{"compound": "a-SiO2 with 4.1 Si-CH3 groups/nm²", "system": "etch step (*O)3Si(CH3) + HF(g) → (*O)2SiF(CH3) + *OH (HF breaking the Si-O back bond), at the silicon atom originally bound to oxygen at 1.62, 1.64 and 1.67 Å and to carbon at 1.85 Å, with the 1.62 Å bond being cleaved, 1.45 nm² slab model", "method": "HSE06-D3(BJ)//r2SCAN+rVV10", "remark": "may include the release of crowding strain; one patch of a glass that a learned potential made; one site of one small amorphous model", "calculated energy gap Eg of the thin slab with its surface states after reaction, before product desorption [eV]": 6.53}
{"compound": "Si(111), with one H on each top Si atom", "system": "reaction Si-H* + AlMe2(OiPr) → Si-AlMe(OiPr)* + CH4 (ligand exchange on a hydrogen-ended surface), 1.15 nm² cell", "method": "HSE06-D3(BJ)//r2SCAN+rVV10", "remark": "its k-points omit Γ, so the gap may be too wide", "calculated gap between the highest occupied and lowest unoccupied levels of the unreacted thin slab (surface states included) [eV]": 1.85, "position of the slab's highest filled level on the vacuum scale prior to the reaction step [eV]": -5.27, "lowest unoccupied energy level of the starting slab with respect to vacuum [eV]": -3.42, "calculated HOMO–LUMO gap of the thin slab at the TS (including surface states) [eV]": 1.85, "calculated E_gap (thin slab, incl. surface states, after reaction, any gas product removed) [eV]": 1.85, "E_HOMO (slab, vs. vacuum, after reaction, any gas product removed) [eV]": -4.83}